optB88-vdW//rev-vdW-DF2 predicts that the reaction Ir(hfac)(CO)2* → Ir(CF3C(O)CC(CF3)O)(CO)2* + H* on Ir(111) precovered with 5.6 CO per nm² (1.61 nm² cell, hfac: hexafluoroacetylacetonate) (remark: the same calculation in rev-vdW-DF2 missed its lab check on clean surfaces' barriers) has an activation energy from the adsorbed reactant of 0.87 eV and a transition-state energy relative to the gas-phase reactant of -0.72 eV.
TASK on r2SCAN+rVV10 geometries gives a shorted capacitor of wurtzite AlN (0001) between Ti-ended TiN(111) electrodes (8 cation planes thick, rock-salt TiN strained to fit the film, abrupt single-domain model, with 2/3 N added for each outermost cation at its top interface, polarized toward the top interface) (remark: not checked against measurements; sensitive to spin in the reference capacitor) a top-interface n-type SBH change from its stoichiometric value of 0.43 eV.
optB86b-vdW gives HfSSe (Se/Hf/S, bottom to top) atop monolayer SnS2, AbC CaB stacking (stacking listed bottom to top, anions in uppercase, layers strained to a common in-plane lattice constant) (remark: not checked against measurements; sensitive to the choice of valence shells) an E_rel (reference: AbC AbC stacking) of 84.84 meV per unit cell and a vdW gap d_vdW (atomic plane to atomic plane) of 3.651 Å.
r2SCAN+rVV10 with HSE06 band edges predicts that a Ga(Ge) center in triclinic Ge4SeS3 in #2 (ordered alloy, Wyckoff position 2i, coordinated by 3 S at a mean distance of 2.44 Å, growth conditions minimizing its formation energy, μ_Ga = -1.14 eV and μ_Ge = 0 eV referenced to the elemental phases) (remark: not checked against measurements) has an E_f(q = +1, E_F = E_VBM) of 0.88 eV, an E_f(q = 0, E_F = E_VBM) of 1.15 eV, an E_f(q = -1, E_F = E_VBM) of 1.69 eV and a defect formation energy at mid-gap of 0.88 eV.
HISS predicts that a B(Be) center in wurtzite BeO in #186 (spin-polarized, total moment 0 μB at charge state +1 and 1 μB at charge state 0) (remark: one charge is never the lowest (negative U); from an extrapolated curve; such values missed their lab check) has a lattice relaxation energy in charge state 0, starting from the relaxed structure of charge state +1 of 3.94 eV.
HSE06 predicts that the F(O)-N(O) associate in HfZrO4 in #7 (polar orthorhombic phase, Hf and Zr in alternate (001) planes, charge -1, spin 1/2, on the O site with 1 Hf and 2 Zr at a mean 2.11 Å and the O site with 2 Hf and 2 Zr at a mean 2.19 Å, about C1 symmetry, nucleus: Zr with 7 O at 2.08 to 2.21 Å, 3.31 Å from the atom with the most spin) (remark: hardly checked against measurements for such a metal; much of the isotropic part may be the PAW potential's error; the isotropic part is numerically unsure by about 3 MHz; the orbital term is left out, and may be large; the isotropic part lacks core polarization) has a zirconium-91 principal hyperfine coupling (smallest in magnitude) of 13.2 MHz, a ⁹¹Zr principal hyperfine coupling constant of intermediate magnitude of 21.5 MHz and a largest-magnitude principal value of the ⁹¹Zr hyperfine tensor of 25.6 MHz.
r2SCAN-D4/SMD//B3LYP-D4 gives the aqueous Sc(OH)2(H2O)-OSc(OH)2(H2O) + OH⁻ reaction (Sc–O cleavage, Sc2O3 cluster model) (with 3 extra water molecules treated explicitly, 1 mol L⁻¹ etchant, via hydrolysis) (remark: this method missed its lab check; includes the metal's uptake of water; the metal may hold too few waters; forms with a further bridge, which can be much lower, were left out) a ΔG of the product complex vs. separated reactants (25 °C) of -63.6 kJ/mol.
r2SCAN predicts that P on In's site in zinc-blende InP in F-43m (charge 0, C3v symmetry, local vibrational mode: the 5th highest of 6, mostly of atoms other than the defect's P, in a phonon gap) has a weight in the mode's kinetic energy distribution (KED) of a single P at 2.26 Å from the defect P, highest of 3 such atoms of 0.41, a proportion of the mode's vibrational kinetic energy localised on one P neighbour 2.26 Å from the P of the defect (2nd highest of 3 such neighbours) of 0.19, a KE_atom/KE_mode for P at 2.26 Å from the defect P (rank 3 of 3 such atoms, largest share first) of 0.12 and a fraction of the mode's kinetic energy on a nearby P atom of 0.09.
r2SCAN predicts that Si diffusion along the Σ13 (510)[001] symmetric tilt grain boundary in fcc Al (remark: this method missed its lab check) has a ΔE_sub of Si relative to the most stable Si state there of 0.00 eV, an energy of the Si–vacancy pair on the Al lattice sites above the Si ground-state configuration there of 0.22 eV and an energy difference between the Si interstitial or interstitialcy and the most stable state of Si there of 0.14 eV.
RPBE//r2SCAN+rVV10 gives the removal of one surface atom as NH3(g) on AlN(0001), with NH2 on three in four of the top Al atoms and NH3 on the rest, after adsorbing 2.0 HCl per nm² (1.00 nm² cell) (remark: not checked against measurements; a rebuilt layer, which a real surface needn't reach; an upper bound; the polar slab has an unscreened field) a lowest-energy removal cost among the sites examined, any ligands taken off the surface of 0.31 eV.
LAK with a full core hole on r2SCAN geometries predicts that an O atom (neighbours Ga at 1.77 Å (which has 4 O), In at 2.13 Å (4 O), In at 2.14 Å (6 O); 2.95 Å from the defect) at an O vacancy (charge 0; the missing O was bonded to 3 Ga; nearest metals Ga at 1.5 Å, In at 2.2 Å, Ga at 2.8 Å, Ga at 2.9 Å and Ga at 3.4 Å) in amorphous ternary oxide containing indium and gallium in a mole ratio of 1 to 2 (smeared by 1 eV, energy axis anchored to the peak position measured for ZnO) (remark: not checked against measurements; a learned potential made the glass) has a σ_peak (O K-edge absorption, 1st of 2 peaks) of 0.95 Mb and a σ_peak (O K-edge, 2nd of 2 peaks) of 0.84 Mb.
PBEsol on HSE06 geometries gives the Sc(Si)-C(i) associate in 4H-SiC (4H polytype, charge -2, spin 1/2, on the quasi-cubic site of Si, about Cs symmetry, nucleus: Sc with 5 C at 2.09 to 2.17 Å, part of the defect, 2.09 Å from the atom with the most spin) (remark: transition-metal guests' couplings missed their lab check) a scandium-45 isotropic hyperfine constant of -10.2 MHz and an axial ⁴⁵Sc HFC parameter b (A_∥ = A_iso + 2b) of 19.4 MHz.
PBE0-D3(BJ)/SMD//B3LYP-D4 predicts that NH3-assisted H2O2 oxidation of the Si–H bond in SiH2(SiH3)-H in water (Si cluster model) (1 mol dm⁻³ preassociated etchant, 3 further water molecules treated explicitly, oxidation in more than one elementary step) (remark: this method missed its lab check; the change with temperature is unreliable) has a decadic logarithm of the Eyring–Polanyi rate per bond in s⁻¹ at 80 °C with the pre-formed etchant complex at 1 mol dm⁻³ of -2.8.
binary-encounter-Bethe (BEB) theory on Hartree-Fock orbitals with an ωB97M-V threshold gives gaseous FeOF (name: fluorooxoiron) (remark: not checked against measurements; its ionization threshold is unsure; a ground state's spin is unsure) a total ionization cross section at an incident electron energy of 100 eV of 5.62 Å².
ωB97X-D3(BJ) predicts that the transition state of the gas-phase protolysis Rh(CH2CHCHCH2)Cp + CH3C(O)OH → Rh(CH2CHCHCH2)(CH3C(O)O) + CpH (singlet path) has a r_H–C (forming bond) of 1.39 Å and a Mayer bond order of the forming H-C bond of 0.47.
HSE06 + a hydrogenic model with r2SCAN's band mass gives a Li(i) center in zinc-blende CdS (remark: a lower state may be missing; this method missed its lab check) a trap level E_t − E_v (+1/0) of 2.08 eV and a trap depth E_c − E_t (+1/0) of 0.03 eV. When CdS (P63mc) is measured, the defect level below the conduction band is 28 meV (for Li, donor, interstitial) and the defect level below the conduction band is 28.6 meV (for Li, donor, interstitial).
ωB97M-V/SMD//B3LYP-D4 predicts that the aqueous cleavage of the Si-O bond of Si(OH)3-OGe(OH)3 (a cluster model of SiGe's oxide) by HF with H3PO4 (with 3 extra water molecules treated explicitly, 1 mol L⁻¹ preassembled etchant, via an associative pathway) (remark: this method missed its lab check) has a ΔE‡_elec(gas) contribution to ΔG‡ (25 °C) of -91.7 kJ/mol, an implicit solvation contribution to the free energy barrier at 25 °C of 68.4 kJ/mol, a ZPE part of the Gibbs barrier (25 °C) of 14.9 kJ/mol, a ΔH_therm contribution to ΔG‡(25 °C) of -8.3 kJ/mol and a ΔG‡ − ΔH‡ at 25 °C (entropic term, −TΔS‡) of 76.3 kJ/mol.
ωB97X-D3(BJ) gives gaseous Zr(OMe)4(PH3)⁻ (doublet, anion of: tetramethoxo(phosphine)zirconium) (remark: the ion is at best metastable) a Zr Hirshfeld charge of 0.58 e, an algebraically smallest sum of Hirshfeld atomic charges over one CH₃O ligand of -0.36 e, a max. Hirshfeld charge per OMe ligand of -0.35 e, a phosphine Hirshfeld charge of -0.16 e, a Hirshfeld spin population on the Zr atom of 0.42 and a minimum spin population on one MeO ligand (Hirshfeld) of 0.01.
LAK on r2SCAN geometries predicts that heavily Mg-doped InAlP2 (P-4m2) with 3.12% substitution on the In sublattice (3.4×10²⁰ cm⁻³) (ordered alloy supercell, periodic charge-neutral doping, pristine r2SCAN lattice constants, SOC not included) (remark: the same calculation in HSE06 missed its lab check) has a computed doping-induced band gap change between the host-like band edges of 0.000 eV.
r2SCAN-D4//ωB97X-D3(BJ) predicts that the gas-phase dissociative electron attachment e⁻ + Cr(CO)4(SMe2) → Cr(CO)3(SMe2)⁻ + CO (remark: not checked against measurements; the double hybrid and the other functionals disagree) has a thermochemical threshold at 0 K of 0.64 eV.
ωB97X-D3(BJ) predicts that TS(In(CH3)3 + Si2Cl6 → In(SiCl3)(CH3)2 + SiCl3CH3, gas-phase silylation) (step 1 of the 2-step singlet mechanism) has an imaginary frequency magnitude of 168 cm⁻¹, a d(In–Cl) of the additional bond between the reactants of 2.77 Å, an In-Cl Mayer bond order (extra bond between the reactants) of 0.26 and a Hirshfeld charge of the first reactant fragment of 0.08 e.
optB88-vdW//rev-vdW-DF2 gives the reaction Ru(EtCp)2* → Ru(cyclo[C(CHCH3)CHCHCHCH])(EtCp)* + H* on Al-terminated RuAl(100) precovered with 22.3 Ru per nm² (slab area 1.61 × 10⁻¹⁴ cm² per cell) (remark: the same calculation in rev-vdW-DF2 missed its lab check on clean surfaces' barriers; the search may have missed a lower arrangement of the layer; it binds differently on the clean surface) a change in apparent activation energy relative to the clean surface, both measured from the gas phase of -5.39 eV.
r2SCAN+rVV10 gives wurtzite Zn0.67Mg0.33O doped with Ga (8.33% of cation sites), charge-compensated by cation vacancies (4.17% of cation sites) (relaxed lattice parameters and positions (zero stress), one Zn26Mg16Ga4O48 SQS, no configurational averaging) a volumetric mass density of 4.677 g/cc, an effective polar phonon frequency for E ⊥ c of 430 cm⁻¹ and an effective IR-active phonon frequency for E ∥ c of 369 cm⁻¹.
r2SCAN predicts that Ti substituting for Si at the Σ3 (112)[1-10] symmetric tilt grain boundary in fluorite CoSi2 (most stable site, one solute atom per 1.04 nm²) has a solute-to-nearest-Co distance for the Ti solute of 2.34 Å, a solute-to-nearest-Si distance for the Ti solute of 2.48 Å, a net atomic charge of the Ti solute (Bader) of 1.41 e and a V_Vor(Ti solute) of 13.9 Å3.
r2SCAN ΔSCF on r2SCAN+rVV10 geometries gives a surface O atom (bonded to 2 Hf, and to C of the adsorbate; 0.1 Å above the adsorbate-free surface's top heavy atom; O-Hf 2.41 to 2.43 Å, O-adsorbate C 1.24 Å) beside reacted hexafluorobutadiene (split into C4F4 (on Hf and O) and 2 × F (on Hf)) on clean m-HfO2(001) (0.95 nm⁻² coverage) (remark: its lab check passed, but had no case like this; the surface is metastable, as it has a lower form; other products may be lower; less sure, as electrons probably drifted into a level that the hole pulls down) an O 1s core-level binding energy (CLBE, from the surface's pre-adsorption vacuum level, aligned to one measured peak) of 539.29 eV, an E_B(O 1s) − E_B(substrate O 1s) of 3.24 eV and a final-state (screening) contribution to the O 1s binding energy shift from the substrate line of 0.73 eV.
r2SCAN predicts that O_i in a-In-Ga-Zn-O (In:Ga:Zn = 5:1:3) (site hosting a peroxide anion at net defect charge 0, cation–O distances 2.03 Å (Zn), 2.18 and 2.65 Å (both In) for one atom, 2.10 and 2.16 Å (both In) for the other) (remark: a learned potential made the glass; not checked against measurements, and a related check on crystals missed; the RPA puts such levels lower in energy; one site in one model) has a trap depth E_c − E_t (0/-2) of 0.58 eV.
r2SCAN+rVV10 predicts that the etch step (*Si)SiF3 + F2(g) → *SiF + SiF4(g) (F2 breaking the last Si-Si back bond; once the site has reacted with 2 HF) on Si(110), with one H on each top Si atom (1.25 nm² cell) (remark: may include the relief of strain in an etched pit) has a change in zero-point energy from isolated reactants to isolated products of 0.06 eV.
r2SCAN+rVV10//rev-vdW-DF2 predicts that adsorbed NH3 on CoAl(110) (mixed Al/Co termination, Al(CH3) precoverage 6.6 nm⁻²) (slab area 0.91 × 10⁻¹⁴ cm² per cell) (remark: the same calculation in rev-vdW-DF2 missed its lab check on clean surfaces; the slab's lower magnetic state isn't used) has a chemisorption or physisorption energy (negative if bound) of -0.46 eV and an E_ads − E_ads(clean surface), positive if weaker of 0.67 eV.
PBEsol predicts that the band of the symmetric N-C stretch of CH3 bonded to N (3 modes per cell) at the reacting site before the step O-Mo(NMe2)3* → O-MoH(NMe2)2* + MeN=CH2 (earlier: Mo(NMe2)4 binds at O-H and loses NMe2 as HNMe2) on α-cristobalite SiO2(101) with 4.9 single silanols per nm² (1.6 nm² cell) (remark: such values missed their lab check in r2SCAN+rVV10) has an intensity-weighted average harmonic wavenumber of 926 cm⁻¹.
r2SCAN+rVV10//rev-vdW-DF2 gives atomic Si adsorbed on Si-terminated tetragonal WSi2(112) precovered with 14.5 Si per nm² (slab area 1.24 × 10⁻¹⁴ cm² per cell) (remark: the same calculation in rev-vdW-DF2 missed its lab check on clean surfaces; the search may have missed a lower arrangement of the layer) an E_f (vs. SiH4(g), H2(g)) of -0.17 eV and an E_ads − E_ads(clean surface), positive if weaker of -0.11 eV.
r2SCAN predicts that Ti5Si3 in P63/mcm (Mn5Si3-type structure, in tension along [10-10], other stresses relaxed) (remark: past the first instability in r2SCAN) has a ρv² of the slowest elastic wave at 20% elongation of 32.4 GPa and a ρv² of the slowest elastic wave at 22.5% elongation of 21.7 GPa.
optB88-vdW//rev-vdW-DF2 gives the elementary step Rh(acac)3* → Rh(acac)2* + acac* on Rh(111) with 0.6 acac nm⁻² preadsorbed (1.57 nm² cell, acac: acetylacetonate) (remark: the same calculation in rev-vdW-DF2 missed its lab check on clean surfaces' barriers; any barrier to entering the layer is left out; an earlier saddle may be higher) a transition-state energy relative to the gas-phase reactant of -1.02 eV.